crystal; space group; functional; result
Ni1 Pd3 Se4; P4_2/m, #84; r2SCAN meta-GGA; "3d-projected electron count per Ni site in the occupied bands 8.8; centre of gravity of the occupied Ni 3d states with respect to the Fermi energy -1.08 eV; 4d-projected electron count per Pd site in the occupied bands 9.0; centre of gravity of the occupied Pd 4d states with respect to the Fermi energy -2.49 eV; 4p-projected electron count per Se site in the occupied bands 4.4; centre of gravity of the occupied Se 4p states with respect to the Fermi energy -3.56 eV"
ScHf2AlC; P4/mmm; r2SCAN meta-GGA; "3d-projected electron count per Sc site in the occupied bands 1.8; centre of gravity of the occupied Sc 3d states with respect to the Fermi energy -2.35 eV; 5d-projected electron count per Hf site in the occupied bands 3.0; centre of gravity of the occupied Hf 5d states with respect to the Fermi energy -2.63 eV; 3p-projected electron count per Al site in the occupied bands 2.6; centre of gravity of the occupied Al 3p states with respect to the Fermi energy -2.39 eV"
zirconium monochloride (ZrCl); R-3m, #166; r2SCAN+rVV10; "4d-projected electron count per Zr site in the occupied bands 2.8; centre of gravity of the occupied Zr 4d states with respect to the Fermi energy -2.39 eV; 3p-projected electron count per Cl site in the occupied bands 5.3; centre of gravity of the occupied Cl 3p states with respect to the Fermi energy -6.30 eV"
Nb2 O7 Pb1 Tl2; C2/m, #12; r2SCAN+rVV10; "6p-projected electron count per Pb site in the occupied bands 0.8; centroid of the occupied Pb 6p PDOS (E_VBM = 0) -3.77 eV; 4d-projected electron count per Nb site in the occupied bands 2.5; centroid of the occupied Nb 4d PDOS (E_VBM = 0) -4.36 eV; 2p-projected electron count per O site in the occupied bands 4.9; centroid of the occupied O 2p PDOS (E_VBM = 0) -2.81 eV"